Simulation summary

We ran DFT-r2SCAN on calcium thioaluminate(100) [I422, No. 97] and found that its E_surf is 0.22 J/m2.
When MoWO6(10-10) [P3, No. 143] is calculated with r2SCAN+U (remark: may be polar), the E_surf is 1.54 J/m2.
We ran DFT-r2SCAN on Ir2AlO6(010) [Cmmm, No. 65] and found that its E_surf is 0.94 J/m2.
When AlCa2LiSi2(010) [Pmc2_1, No. 26] is calculated with DFT-r2SCAN, the E_surf is 0.84 J/m2.
We ran r2SCAN+rVV10 on the (103) surface of ZrCuSiAs-type LaZnAsO [P4/nmm] (remark: may be polar) and found that its E_surf is 1.06 J/m2.
When BiNa3O4(021) [P2/c, No. 13] is calculated with DFT-r2SCAN, the E_surf is 0.76 J/m2.
When alpha-boron oxide(10-10) is calculated with DFT-r2SCAN, the E_surf is 0.63 J/m2. Experiment gives B2O3 (phase not stated) a mean surface energy of 0.096 J/m² (solid).
We ran r2SCAN+rVV10 on HgMgSr2P2F2(103) [P-4m2, No. 115] and found that its E_surf is 0.88 J/m2.
When Al7IrRe5(110) [I4mm, No. 107] is calculated with DFT-PBEsol, the E_surf is 2.11 J/m2.
We ran DFT-r2SCAN on Ti7O6N2(100) [Fm-3m, No. 225] and found that its E_surf is 1.17 J/m2.
We ran DFT-r2SCAN on the (0001) surface of LiY2CuSe4 [R3m] and found that its E_surf is 0.35 J/m2.
We ran DFT-r2SCAN on cesium strontium iodide(131) [Cmcm, No. 63] and found that its E_surf is 0.19 J/m2.
When ZnCuLiTe2(0001) [R3m, No. 160] is calculated with DFT-r2SCAN (remark: may be polar), the E_surf is 0.30 J/m2.
When Pb2GaCu(001) [I4/mcm, No. 140] is calculated with DFT-r2SCAN, the E_surf is 0.25 J/m2.
We ran DFT-r2SCAN on AlCo4Ge3(21-31) [R3, No. 146] and found that its E_surf is 1.65 J/m2.
We ran DFT-r2SCAN on D023-Ga3Zr(116) and found that its E_surf is 1.22 J/m2.
When NbNa2Si4O11(100) [I4/m, No. 87] is calculated with DFT-r2SCAN, the E_surf is 0.90 J/m2.
We ran r2SCAN+rVV10 on Al5Ga2Ru6Li4(001) [I4/mmm, No. 139] and found that its E_surf is 0.55 J/m2.
We ran DFT-r2SCAN on the (110) surface of Mg3Al2Si3O12 [Ia-3d] and found that its E_surf is 1.96 J/m2.
We ran DFT-r2SCAN on the (103) surface of Mg2SnSiP4 [I-4] and found that its E_surf is 0.94 J/m2.
When AgZn3PdP3O12(010) [C2/c, No. 15] is calculated with r2SCAN+rVV10, the E_surf is 0.82 J/m2.
We ran r2SCAN+rVV10 on the (100) surface of Tl2ThTe3 [P21/m] and found that its E_surf is 0.25 J/m2.
We ran DFT-r2SCAN on HfCuKSe3(010) [Cmcm, No. 63] and found that its E_surf is 0.30 J/m2.
When CaSrBaTeO6(01-12) [R3, No. 146] is calculated with DFT-r2SCAN, the E_surf is 1.16 J/m2.